First-principles data

Y5Ru2O12 (space group C2/m) was studied in DFT (r2SCAN), where its net spin moment equals 0.0 μB/atom.
ZnInGaTe4 (space group I-4) was studied in r2SCAN+rVV10, where its net spin moment equals 0.0 μB/atom.
Within DFT (r2SCAN), antiperovskite Sc3InN (space group Pm-3m) is found to have a net spin moment of 0.0 μB/atom.
Within DFT (r2SCAN), N7 Sc1 Si4 Sr1 (space group #186) is found to have a net spin moment of 0.0 μB/atom.
Cd1 Hg1 S1 Te1 (space group #160) was studied in HSE06+D3, where its net spin moment equals 0.0 μB/atom.
Within DFT (r2SCAN), Ge1 La1 Pt1 Si1 (space group #63) is found to have a net spin moment of 0.0 μB/atom.
Within r2SCAN+U, Bi2 Fe1 Na1 O6 (space group #4) is found to have a net spin moment of 0.0 μB/atom.
Within r2SCAN+rVV10, Bi5 La3 Mg1 (space group #193) is found to have a net spin moment of 0.0 μB/atom.